{"compound": "Ba2AgAsTe", "space_group": "P63/mmc", "method": "r²SCAN+rVV10", "magnetic moment per atom [Bohr magnetons per atom]": 0.00}